Calculated properties

With r²SCAN with semicore states, we obtain for a Ga atom (bonded to 4 O at 1.78 to 1.91 Å) in low-density amorphous InGaZnO₄ (4.75 g/cm³) (melt-quench model no. 7, without defects) (remark: such values missed their lab check; a learned potential made the glass; the sign means little, as η is near 1) a ⁷¹Ga quadrupole coupling constant (C_Q) of 22.0 MHz.